Ir₄Au₂B₃ (space group Amm2) | r2SCAN meta-GGA | calculated band-gap energy (incl. SOC): 0.00 eV
SrPt₅Ge₃ (space group Cmcm) | r2SCAN meta-GGA | calculated band-gap energy (incl. SOC): 0.00 eV
ordered In₃.₅Ga₁.₅Sn (space group P2/m) | r2SCAN meta-GGA | calculated band-gap energy (incl. SOC): 0.00 eV
Ni₈PtGe₂ (space group Immm) | r2SCAN meta-GGA | calculated band-gap energy (incl. SOC): 0.00 eV
Pt₅S₄ (space group P2₁/c) | HSE06 hybrid DFT | calculated band-gap energy (incl. SOC): 0.00 eV
Ti₆InSb (space group Amm2) | r2SCAN meta-GGA | calculated band-gap energy (incl. SOC): 0.00 eV
Hf₆CrSi₂ (space group P6̄2m) | r2SCAN meta-GGA | calculated band-gap energy (incl. SOC): 0.00 eV
Cu₂Au₈Sn (space group C2/m) | r2SCAN meta-GGA | calculated band-gap energy (incl. SOC): 0.00 eV
ZrTaNb₂Co₂ (space group Fmm2) | r2SCAN meta-GGA | calculated band-gap energy (incl. SOC): 0.00 eV
La4PtTe2Se (space group P2/m) | r2SCAN+rVV10 | calculated band-gap energy (incl. SOC): 0.00 eV
BaPb3Ti4O12 (space group Pmm2) | HSE06 hybrid DFT | calculated band-gap energy (incl. SOC): 3.11 eV
Zr₂N₂Te (space group P3̄m1) | HSE06 hybrid DFT | calculated band-gap energy (incl. SOC): 0.00 eV
Ti₂VTe₆ (space group C2/m) | r2SCAN+rVV10 | calculated band-gap energy (incl. SOC): 0.00 eV
Rb₄CaU₃O₁₂ (space group Im3̄m) | HSE06 hybrid DFT | calculated band-gap energy (incl. SOC): 3.17 eV
Tl₂Te₂Se₃ (space group C2/m) | r2SCAN+rVV10 | calculated band-gap energy (incl. SOC): 0.00 eV
SrAuVTe3 (space group P21/m) | r2SCAN+rVV10 | calculated band-gap energy (incl. SOC): 0.00 eV